First-principles data

## Cu2CoF8 (space group P-1)
r2SCAN+U+rVV10 results
mean net atomic charge of Cu from Bader analysis: 1.62 e
mean net atomic charge of Co from Bader analysis: 2.01 e
mean net atomic charge of F from Bader analysis: -0.66 e

## monoclinic La6As2Se3S (space group C2/m)
r2SCAN+rVV10 results
plasma energy: 3.64 eV
root mean square (RMS) electron velocity on the Fermi surface: 5.81 ×10⁵ m/s
ρλ: 22.6 ×10⁻¹⁶ Ω m²
minimum plasma energy ħω_p: 3.37 eV
maximum plasma frequency: 3.85 eV
ρ × λ (best axis): 20.4 ×10⁻¹⁶ Ω m²

## tetragonal GaMo2 (space group I4/mmm)
r²SCAN results
L*: 77
a* value: 0.00
b* value: -2
chroma (C*ab): 2

## triclinic C12H9ClMnN8 (space group P-1)
r2SCAN+rVV10 results
energy above the convex hull: 336 meV atom⁻¹
cohesive energy of the solid: 4.99 eV/atom
calculated density: 1.73 g cm⁻³

## Sr4MnSnO8 (space group P4/mmm)
r2SCAN+U results
volume: 13.9 Å³/atom

## orthorhombic Fe2LaGeN (space group Cmcm)
r²SCAN results
per-atom electron population of the occupied La(5d) states: 1.9
La 5d-band center vs. EF (occupied states): -3.10 eV
per-atom electron population of the occupied La(4f) states: 0.2
La 4f-band center vs. EF (occupied states): -2.23 eV
per-atom electron population of the occupied Fe(3d) states: 6.5
Fe 3d-band center vs. EF (occupied states): -3.05 eV

## monoclinic Co2Sr3O6 (space group C2/c)
r2SCAN+U results
average Bader volume of Sr: 15.5 Å³
average Bader volume of Co: 8.2 Å³
average Bader volume of O: 12.7 Å³

## tetragonal Mn2Ba3S7 (space group I4/mmm)
r²SCAN results
bulk modulus B: 55 GPa

## Ag3Bi7S12 (space group C2/m)
r²SCAN results
energy above the convex hull: 4 meV atom⁻¹
cohesive energy of the solid: 3.10 eV/atom
calculated density: 6.67 g cm⁻³
formation energy per atom including spin-orbit coupling: -0.266 eV/atom

## monoclinic NbTi3C (space group C2/m)
r²SCAN results
average Bader volume of Ti: 11.9 Å³
average Bader volume of Nb: 24.9 Å³
average Bader volume of C: 14.1 Å³

## triclinic CaV4O20P4 (space group P-1)
r2SCAN+U results
electron density-of-states effective mass: 5.7 m_0
NC (300 K): 3.4e+20 cm^-3
CB1–CB2 separation within the CBM spin channel: 0.00 eV
separation between the spin-up and spin-down conduction band minima: 0.12 eV
hole effective mass: 16 m_0
DOS effective mass m*_DOS (holes): 10 m_0

## hexagonal Sn2In3RhCa3 (space group P-62m)
r²SCAN results
average Bader volume of Ca: 14.8 Å³
average Bader volume of Rh: 26.8 Å³
average Bader volume of In: 26.2 Å³
average Bader volume of Sn: 38.0 Å³

## orthorhombic SnAl2La8 (space group Immm)
r²SCAN results
plasma energy: 2.31 eV
root mean square (RMS) electron velocity on the Fermi surface: 2.49 ×10⁵ m/s
ρλ: 25.2 ×10⁻¹⁶ Ω m²
minimum plasma energy ħω_p: 2.27 eV
maximum plasma frequency: 2.34 eV
ρ × λ (best axis): 24.8 ×10⁻¹⁶ Ω m²

## ZrPdCuAl (space group P-3m1)
r²SCAN results
ε2^inter(3 eV): 17
ε2^inter(5 eV): 8.9

## tetragonal Bi4Ba8OF2 (space group I4/mmm)
r2SCAN+rVV10 shifted to the HSE06 gap results
n(0): 2.81
electronic dielectric constant: 7.89
n(589 nm): 3.33
birefringence Δn at long wavelengths: 0.105
Δn at 589 nm: 0.037
optical absorption edge at 1 μm⁻¹ (direct transitions only): 1.32 eV

## monoclinic MnPbKBr5 (space group C2/c)
r2SCAN+U+rVV10 results
average Bader volume of K: 23.7 Å³
average Bader volume of Pb: 25.5 Å³
average Bader volume of Mn: 15.3 Å³
average Bader volume of Br: 43.2 Å³